{"compound": "In2Lu4Se7", "space_group": "Amm2", "method": "r²SCAN+rVV10", "net magnetization [μ_B/atom]": 0.00}
{"compound": "InScRb2O4", "space_group": "P2/m", "system": "start: r²SCAN", "method": "GW (G₀W₀@r²SCAN)", "calculated band gap Eg [eV]": 4.91}
{"compound": "F|Si3|H with 10×10¹² electrons per cm²", "method": "DFT-r2SCAN", "Stark shift of the band gap [meV]": 26, "VG [V]": -0.126, "capacitive equivalent thickness [nm]": 1.85}
{"compound": "Ta6Ba3Si4O26", "space_group": "P-62m", "method": "the study of doping limits (r²SCAN, against HSE06's band edges)", "p-type doping limit above the VBM [eV]": 1.64}